DFT results

crystal  symmetry  method  energy lowering from the most stable collinear to a spiral spin structure [meV per magnetic atom]  spin-spiral rotation angle per unit length [° per nm]  spin-spiral period [Å]  spin-spiral turn angle between the closest neighbors that turn, measured from collinear alignment [degrees]
BaCu2O3  I41/amd  r2SCAN+U  1.0  348  10  71